* monoclinic Ge₂S₇V [C2/m, monoclinic]: r2SCAN+rVV10 maximum local magnetic moment 0.90 μB, volume magnetization μ0M 0.00 T, energy of the lowest non-ferromagnetic order relative to the ferromagnetic state -129.2 meV per magnetic atom
* trigonal FeGaNiO₅Zn [P3m1, trigonal]: HSE maximum local magnetic moment 3.72 μB, volume magnetization μ0M 0.00 T, energy of the lowest non-ferromagnetic order relative to the ferromagnetic state -139 meV per magnetic atom
* L12 Mn3Sb [Pm-3m]: r²SCAN maximum local magnetic moment 4.00 μB, volume magnetization μ0M 0.57 T, absolute value of the spin polarization at EF 49 %, energy of the lowest non-ferromagnetic order relative to the ferromagnetic state -119 meV per magnetic atom
* hexagonal Fe₃Ir₂Y [P6/mmm, hexagonal]: r²SCAN maximum local magnetic moment 3.15 μB, volume magnetization μ0M 0.00 T, absolute value of the spin polarization at EF 0.00 %, energy of the lowest non-ferromagnetic order relative to the ferromagnetic state -23 meV per magnetic atom